Simulation summary

With PBEsol, we obtain for the (101) surface of Cu2TlSe2 (I4/mmm) (film 11.0 angstroms in thickness) a surface energy γ of 0.39 J/m². With SevenNet-l3i5 (machine-learned potential), we obtain for Hf6ZrTiN8 (Cm) a compression modulus of 274 GPa. Calculations on a sheet of BiSbSeTe2 (R3m) (2 layers) with PBEsol+D3(BJ) (remark: doubtful) yield an E_vac − E_VBM of 4.87 eV. Calculations on GaAs with MACE-MPA-0 (machine-learned potential) yield a longitudinal sound speed in the polycrystalline material of 4.630 km s⁻¹, a transverse elastic wave velocity in the polycrystal of 2.557 km s⁻¹ and a θD from elastic constants of 295.6 K. Experimentally, it has a longitudinal speed of sound of 5.2 km/s (cubic), a transverse speed of sound of 3.35 km/s (300 K) and a Debye temperature of 360 K (effective value at 300 K). With PBEsol, we obtain for the (010) surface of AlBN2 (Pmc21) (film 5.0 angstroms in thickness) an E_vac − E_VBM of 5.23 eV. With PBE, we obtain for the (11-20) surface of NiAuSn2 (P-3m1) (film 10.4 angstroms in thickness) a D(E) averaged from about 0.2 eV below to about 0.2 eV above EF of 0.606 states/eV per atom. With PBEsol, we obtain for the (100) surface of Mg5Se2Te3 (C2/m) (9.2 Å film) an E_vac − E_VBM of 5.27 eV. Calculations on a (11-20) surface slab of KBiS2 (thickness ~10 Å, Ag replacing the outermost K atoms) with r2SCAN yield an E_vac − E_VBM of 5.43 eV.